First-principles data

We ran r2SCAN on monoclinic HgMnS2 [C2/m, no. 12] and found that its ΔHf is -0.60 eV per atom. When Ba5CuC2O2 [Pm] is calculated with r2SCAN+rVV10, the ΔHf is -1.13 eV per atom. We ran r2SCAN on monoclinic Zn3AsON3 [Cm, no. 8] and found that its ΔHf is -0.46 eV per atom. When orthorhombic MoPt3P5 [Pca2_1, no. 29] is calculated with r2SCAN+rVV10, the ΔHf is -0.64 eV per atom. We ran r2SCAN on Ba2SrCa2(BO3)3Cl [C2] (no spin) and found that its ΔHf is -3.07 eV per atom. When monoclinic CaHg2O3 [C2/c, no. 15] is calculated with r2SCAN, the ΔHf is -1.39 eV per atom. When Ca(BrO3)2 [P-3] is calculated with r2SCAN, the ΔHf is -0.68 eV per atom. Experimentally, Ca(BrO3)2 (phase not stated) has a formation enthalpy of -171.8 kcal/mol. When monoclinic YFeInO4 [Cm, no. 8] is calculated with r2SCAN+U, the ΔHf is -2.46 eV per atom. We ran r2SCAN on monoclinic Mn2GaSi [C2/m, no. 12] and found that its ΔHf is -0.13 eV per atom. When triclinic TiWO4 [P-1, no. 2] (NM calculation) is calculated with r2SCAN, the ΔHf is -2.68 eV per atom. When rhombohedral Ba2ThZr4N8 [R-3m, no. 166] is calculated with r2SCAN, the ΔHf is -1.49 eV per atom. When triclinic MgAuScSiS4 [P1, no. 1] is calculated with r2SCAN+rVV10, the ΔHf is -1.27 eV per atom. When monoclinic MoSiO5 [P2_1, no. 4] is calculated with r2SCAN+rVV10, the ΔHf is -2.46 eV per atom. When trigonal ordered Sb2Se2.5S0.5 [P-3m1, no. 164] is calculated with r2SCAN+rVV10, the ΔHf is -0.19 eV per atom. When monoclinic Hf3O4 [P2_1, no. 4] is calculated with r2SCAN, the ΔHf is -3.19 eV per atom. When GaTaO4 [Pnc2] (no spin) is calculated with r2SCAN, the ΔHf is -2.66 eV per atom. When FePd6AlB [P4/n] is calculated with r2SCAN, the ΔHf is -0.38 eV per atom. We ran r2SCAN+rVV10 on rhombohedral GeV2Se5 [R-3m, no. 166] and found that its ΔHf is -0.60 eV per atom. When rhombohedral Fe7CoRh6 [R-3, no. 148] is calculated with r2SCAN, the ΔHf is -0.20 eV per atom. We ran r2SCAN on trigonal Sn35Si32Bi10 [P3, no. 143] (NM calculation) and found that its ΔHf is 0.06 eV per atom. We ran r2SCAN+U+rVV10 on orthorhombic Cu3PtO4 [Pmna, no. 53] and found that its ΔHf is -0.77 eV per atom. We ran optB86b-vdW on 1T-NbS2 [P-3m1] and found that its ΔHf is -1.11 eV per atom. In the lab, NbS2 (phase not stated) shows a formation enthalpy of -356 kJ/mol (298.15 K). We ran r2SCAN on orthorhombic BaCu3O4 [Cmmm, no. 65] and found that its ΔHf is -1.31 eV per atom. We ran r2SCAN on cubic Sc2Fe3Co [P4_332, no. 212] and found that its ΔHf is -0.25 eV per atom.